Calculated properties

Crystal; Space group; Method; Result
SnPtTe4; #74; PET-MAD-S 1.6 (machine-learned potential); bulk modulus K 27 GPa
Hf2ZrN2; R-3m; r2SCAN; ρ_0 × λ (∥ c) 15.86 10⁻¹⁶ Ω m²